Simulation summary

According to harmonic transition-state theory on optB88-vdW//rev-vdW-DF2, the reaction RuCp2* → Ru(cyclo[CCHCHCHCH])(Cp)* + H* on Ru(10-15) precovered with 1.8 (Cp) per nm² (surface cell area 1.69 nm²) (remark: the same calculation in rev-vdW-DF2 missed its lab check on clean surfaces' barriers; may be too fast, as any rise to the separated fragments isn't counted) has a log10 of the reaction probability per collision from the gas (300 °C, if the layer doesn't block it) of 0.0.
At the harmonic transition-state theory on r2SCAN+rVV10//rev-vdW-DF2 level, the reaction Mo(CH2CHCH2)Cp(CO)2* → Mo(CH2CHCH2)Cp(CO)* + CO* on Mo(321) precovered with 10.8 O per nm² (surface cell area 1.67 nm²) (remark: the same calculation in rev-vdW-DF2 missed its lab check on clean surfaces' barriers; the barrier may be far too high, as the path may not begin at the reactant's lowest pose; the saddle has no imaginary mode on a rigid slab; may be too fast, as any rise to the separated fragments isn't counted) shows a log10 of the reaction probability per collision from the gas (300 °C, if the layer doesn't block it) of -8.4.